Formula, Space group, Theory, Remark, ω_max(Γ) [cm^-1]
La2Ti2O7, Cmc21, HSE06 hybrid DFT, without LO-TO splitting, 846
wolframite-type GaTaO₄, "P2/c, no. 13", HSE06 hybrid DFT, without LO-TO splitting, 851
Ba2CrNbO6, P63/mmc, r2SCAN meta-GGA, without LO-TO splitting, 799
Ca₄LaO(BO₃)₃, "Cm, no. 8", r2SCAN meta-GGA, without LO-TO splitting, 1345